{"formula": "HfO2", "sg": "P42/nmc", "xc": "LAK", "remark": "doubtful: it includes the strain energy of another functional's geometry", "heat of formation [eV atom⁻¹]": -3.89, "experiment": "HfO2 (phase not stated): formation enthalpy -271 kcal/mol (298 K)"}
{"formula": "zinc blende SiGe", "xc": "optB88-vdW", "remark": "doubtful: it includes the strain energy of another functional's geometry", "heat of formation [eV atom⁻¹]": 0.05}
{"formula": "cubic K3Bi", "xc": "DFT (LDA)", "heat of formation [eV atom⁻¹]": -0.45, "experiment": "K3Bi (Na3Bi type, P63/mmc): formation enthalpy -54.1 kcal/mol (298 K)"}
{"formula": "hexagonal Al2TeSe", "sg": "P-6m2", "xc": "LDA+SOC", "heat of formation [eV atom⁻¹]": -0.47}